| Formula | Space group | Theory | Result |
|---|---|---|---|
| LaIrSbO6 | P-31c | r2SCAN meta-GGA | ΔEf -2.0 eV/atom |
| In2AlSb2As | P3m1 | HSE06 hybrid DFT | calculated minimum direct band gap 0.187 eV |